MoZn₇ (Fm-3m) by r2SCAN, at 300 K with vibrations => r2SCAN volume at 300 K including vibrational effects 14.50 Å³/atom
Zr₅Pb₃O (P6₃/mcm) by PBEsol => magnetization M 0.0 Bohr magnetons per atom
V₂Cu₃Sb₄ (P6₃/mmc) by r²SCAN => volumetric mass density 7.73 g/cm^3, signed distance to the hull of all other phases (positive above) 37 meV atom⁻¹, cohesive energy 3.56 eV/atom, total density of states (TDOS) at EF 0.28 per eV per atom
Sr₂BiRuO₆ (C2/m) by PBEsol+DMFT at 600 K, paramagnetic => instantaneous on-site magnetic moment m_inst (DMFT) 2.773 μ_B, DMFT persistent local moment 2.47 μ_B, gap in the paramagnetic DMFT spectral function 0.8 eV
CsLaCdTe₃ (Cmcm) by HSE06 => theoretical minimum direct band gap 2.46 eV
Hf₄BN₃ (Pm-3m) by a learned potential, quasi-harmonic to first order, on a structure that the potential relaxed and DFT didn't => thermal expansion coefficient along the c axis at 300 K from a machine-learned potential 6.2 ppm/°C
W2B (I4/m) by r²SCAN => ΔHf -0.3 eV/atom; vs experimental value: W2B (I4/mcm): formation enthalpy -87 kJ/mol (single crystal)
ZnMn₁₁O₁₆ (C222) by r2SCAN+U (remark: the magnetic order is undecided) => maximum local moment m_max 4.04 μ_B, magnetization 0.19 T, energetic preference for ferromagnetism over the lowest-lying alternative ordering -44 meV per magnetic atom
Ni(NH₃)₂C₂O₄ (C2/c) by r2SCAN+rVV10 => incompressibility 28 GPa
MoGa₂ (Cmcm) by r2SCAN+rVV10 => magnetization M 0.0 Bohr magnetons per atom
Nb₄CoSi (211) surface (P4/mcc), treated as non-magnetic by r²SCAN => γ_surf 2.5 J/m^2
FeAlF₅ (Immm), gap: HSE06, wavelength: 589, thickness: 500 by an independent-particle absorption spectrum (r2SCAN+U, shifted to HSE06's gap) => theoretical absorption onset relative to the band gap 2.50 eV, real refractive index (589 nm) 1.44, birefringence at 589 nm 0.002
PdAg₄Au₄ (I4/mmm) by r²SCAN => incompressibility 134 GPa
LiBaBO₃ (10-1) surface (P2₁/c) by r²SCAN => γ_surf 0.4 J/m^2
Ti6Ga2N (P-3m1), (10-10) surface by r²SCAN => γ_surf 1.9 J/m^2
TaSi (Immm) by r²SCAN => incompressibility 191 GPa